DFT results

Compound & Space group & Theory & Remark & Result \\
\hline
monoclinic AgGaP$_{2}$Se$_{4}$S$_{2}$ & C2 & rVV10 & doubtful & hole effective mass m$_{h}$* harmonically averaged over directions 0.648 mₑ \\
CuIrS2 & P21/m & N12 & doubtful & hole effective mass m$_{h}$* harmonically averaged over directions 0.710 mₑ \\
rhombohedral Be$_{3}$ZnS$_{3}$Se & R3m & PBEsol & - & hole effective mass m$_{h}$* harmonically averaged over directions 0.428 mₑ; arithmetic mean of the Voigt and Reuss shear moduli 50.36 GPa; aggregate Young's modulus Y (VRH) 126.2 GPa; elastic modulus C$_{11}$ 155.4 GPa; elastic modulus C$_{12}$ 48.66 GPa \\
HgCd2S2Se & R3m & r2SCAN & - & hole effective mass m$_{h}$* harmonically averaged over directions 0.179 mₑ \\